1. hexagonal Ti in P63/mmc, stretched along [10-10], otherwise unconstrained: DFT (r2SCAN) (remark: in r2SCAN the structure is unstable, or nearly so, even before it's strained; run without spin, though a magnetic state lies lower at the highest stress) separation of the neighboring titanium atoms pulled apart most under tensile loading to 12.5% strain 3.197 angstrom, separation of the neighboring titanium atoms pulled apart most under tensile loading to 15% strain 3.254 angstrom, separation of the neighboring titanium atoms pulled apart most under tensile loading to 17.5% strain 3.312 angstrom, separation of the neighboring titanium atoms pulled apart most under tensile loading to 20% strain 3.370 angstrom, separation of the neighboring titanium atoms pulled apart most under tensile loading to 22.5% strain 3.428 angstrom, separation of the neighboring titanium atoms pulled apart most under tensile loading to 25% strain 3.486 angstrom